Ag1 Sc1 Te2 in R3m, No. 160, temperature: 900, bands: hse06, carriers: electrons, doping: 19; AMSET without the carriers' screening of phonons (r2SCAN's bands fitted to HSE06's, with spin-orbit coupling); n-type Seebeck coefficient S (10¹⁹ cm⁻³, 900 K, AMSET) -470 uV/K; maximum n-type power factor at 900 K (AMSET) 25.8 μW/(cm K²); AMSET-calculated best-axis power factor (PF) at 900 K, maximized over electron concentration 34.3 μW/(cm K²); AMSET peak σS² along the most favourable axis divided by σS² along the least favourable axis at equal n-type doping and 900 K 3.9; peak n-type ZT at 900 K with an assumed lattice thermal conductivity 1.25
(112̄0)-oriented Au2 Bi3 surface in P6₃/mmc, No. 194; r2SCAN+rVV10; E_surf 0.61 J/m^2